cubic SiC [F-43m, No. 216] (isotropic in-plane tensile strain, (110) orientation, out-of-plane lattice spacing optimized) was studied in HSE06 on r²SCAN geometries (remark: not checked against measurements), where its ideal strength under biaxial loading estimated at the strain where the r2SCAN stress–strain curve peaks equals 48.9 GPa.
Within RPBE, tetragonal NbAl3 [I4/mmm, No. 139] (D0_22 structure, biaxial tension in (100) with ε₁₁ = ε₂₂, σ₃₃ = 0 along the plane normal) (remark: not checked against measurements; in r2SCAN an instability sets in before the peak) is found to have an ideal biaxial strength (first maximum of the true stress) of 15.1 GPa and an in-plane equibiaxial strain ΔL/L0 at the stress peak of 11 %.